Computed values

formula & space group & system & method & remark & result \\
\hline
Al₄CdMgO₈ & F4̄3m & - & PET-MAD-S 1.6 (machine-learned potential) & - & longitudinal wave speed cL in a polycrystal 8.219 km s⁻¹; speed of sound (shear waves, polycrystal) 4.341 km s⁻¹; Debye temperature from elastic constants 670.8 K \\
AuBaSi₃ & I4mm & - & mBEEF & - & density of states N(E) averaged over approximately EF ± 0.2 eV 0.222 states/eV per atom \\
Al₃GaN₃P & Amm2 & P = 1.5 GPa & vdW-DF3-opt2 & - & calculated energy band gap 0.00 eV \\
In₂SnTe & I4̄2d & - & GGA-PBEsol & - & cell volume per atom 35.9 Å³/atom \\
CrPb₄ & Im3̄m & - & r²SCAN & not the ground state & cell volume per atom 29.8 Å³/atom \\
Ag₆In & C2/m & - & vdW-DF2 & - & density of states N(E) averaged over approximately EF ± 0.4 eV 0.304 states/eV per atom \\
F₂Fe₂OPb₂S₂ & I4/mmm & -2% biaxial strain parallel to (001) & r²SCAN & - & unit cell dimension a 3.913 angstrom; lattice parameter c 19.03 angstrom; ρ 7.343 g/cc; mean distance to the closest neighbouring atom 2.345 angstrom; d_min(O–first shell) 1.956 angstrom; first-shell O bond distance (max.) 1.956 angstrom \\
CoCu₄Sn & F4̄3m & - & HSEsol & not the ground state & softest optical mode frequency at q = 0 (negative if unstable) -150.0 1/cm \\